Computed values

formula & symmetry & case & theory & remark & result & measured \\
\hline
rock-salt CaTe & Fm-3m & (001) surface, 12.6 Å film & WC & doubtful: it includes the strain energy of another functional's geometry & surface energy σ 0.38 J m⁻² & - \\
corundum-type indium oxide(0001) surface & R-3c & film 14.6 angstroms in thickness & DFT (PBEsol) & - & electron affinity χ 5.23 eV & In2O3 (Ia-3): electron affinity = 4.5 eV \\
InAlPSb & R3m & S(Sb), 1 of 7 replaced & PET-OMAD-S (machine-learned potential) & - & substitution energy -1.51 eV & - \\
InGa3Te4 & P3m1 & - & PBE+rVV10L & - & calculated gap between the highest occupied and lowest unoccupied levels 0.168 eV & - \\
3C-SiC & F-43m & Bi substituting for Si, 1 in 27 & DFT (PBEsol) & doubtful: it includes the strain energy of another functional's geometry & substitution energy 5.75 eV & - \\
MnP-type zirconium monotelluride(001) surface & - & film 10.5 angstroms in thickness & DFT (PBE) & - & density of states within about 0.2 eV of the Fermi energy 0.904 states/eV per atom & - \\
rocksalt scandium nitride(001) surface & - & film 4.5 angstroms in thickness & DFT (PBE) & doubtful: it includes the strain energy of another functional's geometry & surface energy σ 1.13 J m⁻² & - \\
intermetallic LaY & R3m & - & DFT (PBE) & - & cell length a 3.684 Å; c-axis lattice parameter 53.18 Å; ρ_calc 5.447 g/cm³; mean distance to the closest neighbouring atom 3.601 Å; shortest interatomic distance d_min 3.540 Å & - \\
Zn5S2Se3 & I-4m2 & - & PET-OMAD-S (machine-learned potential) & - & atomic volume 21.1 Å^3/atom & - \\
HfZr2S6 & P-3m1 & (11-20) surface, 9.4 Å film & DFT (PBEsol) & - & surface energy σ 0.17 J m⁻² & - \\
ordered Cd0.6Hg0.4Te(100) surface & I-4m2 & film 4.6 angstroms in thickness & PBE+D4 & - & ionization potential 5.17 eV & - \\
lanthanum yttrium aluminum oxide LaYAl2O6 & P4/mmm & - & r2SCAN meta-GGA & doubtful: it includes the strain energy of another functional's geometry & LaAlO3–YAlO3 mixing energy (Pm-3m endmembers as reference) 5.333 meV per atom & - \\
Sc2Ge4InGaTe10 & P3m1 & - & DFT-LDA & doubtful: it includes the strain energy of another functional's geometry & ScGe2InTe5–ScGe2GaTe5 mixing energy (P3m1 endmembers as reference) 1.363 meV per atom & - \\
2H-WTe2 & P63/mmc & sheet, 1 layer & r2SCAN+rVV10 & - & calculated Eg^dir 1.178 eV & - \\
lithium silver fluoride LiAgF4 & P21/c & (001) surface, film 12.1 angstroms in thickness & HSE06@PBE & - & calculated Eg^dir 2.681 eV & - \\
cadmium mercury fluoride Cd2HgF6 & P-3m1 & - & r2SCAN meta-GGA & - & cell length a 3.857 Å; c-axis lattice parameter 9.464 Å & - \\
delta-Ni2Al3(10-10) surface & - & film 3.5 angstroms in thickness & DFT (PBEsol) & - & workfunction 4.35 eV & - \\
ordered NiGe0.5Si0.5(100) surface & Pmn21 & film 5.0 angstroms in thickness & DFT (PBE) & doubtful: it includes the strain energy of another functional's geometry & surface energy σ 1.60 J m⁻² & - \\
B1 titanium carbide(001) surface & - & film 6.4 angstroms in thickness & DFT (PBEsol) & - & density of states within about 0.2 eV of the Fermi energy 0.195 states/eV per atom & - \\
InGaSeTe & - & two-dimensional crystal & HSE06 hybrid DFT & doubtful & ionization potential 6.20 eV & - \\
HfSiC2 & Cmc21 & Bi(Si), (10-10) biaxial strain ε∥ = +1.5% (ordered-cell indexing), 1 of 8 sublattice sites & DFT (PBEsol) & - & cell length a 3.396 Å; lattice constant b 5.848 Å; c-axis lattice parameter 10.87 Å; average of the 4 shortest interatomic distances from the doping site 2.294 Å; volume change per atom 2.158 % & - \\
Ge2Si7C3 & Cm & neutral Ge(C) (site 1 of 3), 36 atoms per supercell, pure elements as reference & MACE-MPA-0 (machine-learned potential) & - & E_f -0.81 eV & - \\
GST & Cm & neutral Sb(Ge) (site 1 of 2), 36 atoms per supercell, pure elements as reference & DFT (PBEsol) & doubtful: it includes the strain energy of another functional's geometry & E_f -0.08 eV & - \\
copper zinc oxide CuZnO2 & R3m & In(Zn), doped with 25% indium & r2SCAN meta-GGA & - & cell length a 3.256 Å; average of the 4 shortest interatomic distances from the doping site 2.063 Å; volume change per atom 4.883 % & - \\
HfWO4 & P21 & (100) surface, 9.8 Å film & HSE06 hybrid DFT & - & calculated Eg^dir 1.052 eV & - \\
gallium selenide & - & neutral V(Ga) in a sheet, supercell of 36 atoms at an in-plane biaxial strain of +2% & DFT (PBEsol) & - & out-of-plane distance between the outermost atoms 4.754 Å; average nearest-neighbor outward relaxation at the defect site -0.619 Å; maximum host-atom displacement 1.187 Å & - \\
magnesium cadmium zinc oxide Mg2CdZnO4 & Amm2 & (010) surface, film 12.0 angstroms in thickness & PBE+D3 & - & ionization potential 5.45 eV & - \\
ordered InTe0.5Se0.5 & Cm & - & r2SCAN+D3(BJ) & - & cell length a 17.59 Å; lattice constant b 4.182 Å; c-axis lattice parameter 7.191 Å; ρ_calc 5.509 g/cm³; mean distance to the closest neighbouring atom 2.701 Å; β (conventional cell) 96.02 deg & - \\
willemite-II Si3N4 & I-43d & neutral O interstitial, 28-atom cell, N-rich & SevenNet-0 (machine-learned potential) & - & E_f 2.42 eV & - \\
In5GaN6 & Pmm2 & - & PBE0 & - & calculated widest gap in the density of states around EF 0.317 eV; calculated gap between the highest occupied and lowest unoccupied levels 0.317 eV & - \\
TiPd2Zn & P4/mmm & (110) surface, 9.1 Å film & DFT (PBE) & doubtful & density of states within about 0.2 eV of the Fermi energy 0.843 states/eV per atom & - \\
Cu3Ti-type Cu3Sn & - & - & DFT-LDA & - & density of states within about 0.2 eV of the Fermi energy 0.266 states/eV per atom & - \\